First-principles data

With SevenNet-0 (machine-learned potential), we obtain for a Pd atom occupying a Si lattice site (Pd_{Si}) in O4SiZr (I41/amd) (1-in-6 replacement) a substitutional energy of 9.8 eV. Calculations on a C atom occupying a B lattice site (C_{B}) (3-fold site) in B4NiY (I4/mmm) (1-in-16 replacement) with r2SCAN+rVV10 yield a DOS within ~0.4 eV of EF of 0.268 states/eV per atom. With MACE-MPA-0 (machine-learned potential), we obtain for Cu3In (100) (I4/mmm) (film thickness 7.6 Å) a surface energy γ of 1.0 J/m2. With r2SCAN, we obtain for AgAuInY (F-43m) a length of lattice vector a of 6.943 Å, a mass density of 10.09 g cm⁻³, an average nearest-neighbor distance ⟨dNN⟩ of 3.006 Å and a smallest interatomic separation of 3.006 Å. With r2SCAN, we obtain for Ga2Al3As3Sb2 (I-4m2) a theoretical minimum direct band gap of 1.146 eV. Calculations on an In atom occupying an Al lattice site (In_{Al}) (site 1 of 6) in Al6Cu3Ru (P3m1) (1-in-18 replacement) with PET-OMAD-S (machine-learned potential) yield a substitutional energy of 0.6 eV. Calculations on a neutral Se-on-Te antisite defect (Se_{Te}) (site 1 of 2) in GaIn3Se2Te2 (R3m) (32-atom supercell, elemental reference states) with PBEsol+D3(BJ) (remark: doubtful: it includes the strain energy of another functional's geometry) yield a formation energy of -0.4 eV. With HSE06, we obtain for rocksalt GaTe (001) (Fm-3m) (film thickness 17.4 Å) a work function Φ of 4.6 eV. Calculations on BaCo2Ga5 (100) (Immm) (film thickness 10.1 Å) with N12 yield a work function Φ of 3.6 eV. With HSE12, we obtain for a Zr atom occupying a Ca lattice site (Zr_{Ca}) (next to 4 Au and 3 Pt) in AuCa2Pt (Amm2) (1-in-12 replacement) a DOS within ~0.4 eV of EF of 0.329 states/eV per atom. With r2SCAN+rVV10, we obtain for a neutral vacant Ni site (Va_{Ni}) (next to 12 Ni) in Ni7Sn (Fm-3m) (32 atoms per supercell) a DOS within ~0.4 eV of EF of 0.949 states/eV per atom, a spin polarization ratio near the Fermi energy of -64.84 %, a total spin moment per cell of 14.43 μB and a largest local spin magnetic moment μ_spin of 0.963 μB. Calculations on a neutral vacant Bi site (Va_{Bi}) in BiGaMg2O6 (R3) (40-atom supercell, elemental reference states) with PET-OMat-S (machine-learned potential) yield a formation energy of 8.7 eV. With WC, we obtain for a Ge atom occupying a B lattice site (Ge_{B}) in BF5Li2 (Fddd) (1-in-4 replacement) a total spin moment per cell of 1 μB and a largest local spin magnetic moment μ_spin of 0.518 μB. Calculations on a Cl atom occupying a S lattice site (Cl_{S}) in In6SSe5 (P3m1) (1-in-4 replacement) with MS1 (remark: doubtful: it includes the strain energy of another functional's geometry) yield a substitutional energy of 0.7 eV. With r2SCAN+D3(BJ)-ATM, we obtain for a neutral vacant Zr site (Va_{Zr}) (site 5 of 5) in CN3Zr4 (P-1) (32 atoms per supercell) a DOS within ~0.4 eV of EF of 0.233 states/eV per atom. With r2SCAN, we obtain for Fe substituting for Al (4-fold site) in Hf2Zr2Al2C5 (Cm) (1 in 6) a substitutional energy of 2.2 eV. Calculations on the (100) surface of CoNi4 (C2/m) (7.1 Å film) with PBEsol yield a surface energy γ of 2.7 J/m2. With WC, we obtain for Ta2MoSi2C5 (P3m1) a DOS within ~0.4 eV of EF of 0.424 states/eV per atom. Calculations on MgZn7SSe7 (Cm) with MACE-MPA-0+D3(BJ) (machine-learned potential) yield a G_Hill of 25.25 GPa, a Young's modulus (Voigt–Reuss–Hill average) of 66.96 GPa and a Voigt-Reuss-Hill Poisson ratio ν_VRH of 0.326. With HSE06, we obtain for a (100) film of Au2BiPd2 (thickness: approx. 14 Å, indexing: ordered cell) a work function Φ of 4.8 eV. Calculations on CuNiSn2 (10-10) (P-3m1) (film thickness 13.9 Å) with HSE06 yield a theoretical E_gap of 0.0 eV. Calculations on rutile O2V (110) (film thickness 12.8 Å) with vdW-DF2 yield a net spin moment of 0.3 μ_B/atom. With r2SCAN, we obtain for Zn substituting for Fe in Sr3Fe3Si2SbO14 (P321) (1 in 6) (remark: not the ground state) a length of lattice vector a of 8.255 Å, a unit-cell parameter c of 5.156 Å, an average of the 4 shortest interatomic distances from the doping site of 1.948 Å and a volumetric strain based on volume per atom of -1.184 %. Calculations on a Se atom occupying an As lattice site (Se_{As}) in AsSbSc2 (P4/mmm) (1-in-8 replacement) with r2SCAN+rVV10 yield a substitutional energy of -1.1 eV.